crystal; space group; theory; calculated band gap [eV]
Cu₂Hg₄Al₂Te₃Se₅; #6; r²SCAN; 0.22